| formula | symmetry | method | result |
|---|---|---|---|
| Cu7InAl6O14 | P63/m | r2SCAN meta-GGA | bulk modulus B 179 GPa |
| Cu2HgSiSeS3 | Cm | r2SCAN meta-GGA | ion-clamped dielectric constant (r²SCAN) 8.92 |